When Ta(NtBu)(NEt2)3 adsorbed on amorphous Al2O3 with 7.2 F per nm² (molecular adsorption, coverage 0.45 nm⁻²) is calculated with r²SCAN+rVV10 (remark: one small patch, and a learned potential made the glass; the surface is metastable, as it has a lower form; a bond of the surface opens), the shortest bond from adsorbate Ta to surface F is 2.28 Å, the shortest bond from adsorbate N to surface Al is 1.89 Å, the largest change in Ta-N bond length on adsorption is 0.344 Å and the largest change in C-N bond length on adsorption is 0.040 Å. We ran r²SCAN+rVV10 on Ta(NMe2)5 adsorbed on fluorinated monoclinic HfO2(001), with 7.6 bridging F per nm² (molecular adsorption, coverage 0.95 nm⁻²) (remark: one of several forms of this termination; the surface is metastable, as it has a lower form) and found that its shortest bond from adsorbate Ta to surface F is 2.33 Å, its shortest bond from adsorbate N to surface Hf is 2.30 Å, its largest change in Ta-N bond length on adsorption is 0.310 Å, its largest change in C-N bond length on adsorption is 0.037 Å and its largest change in C-H bond length on adsorption is -0.017 Å.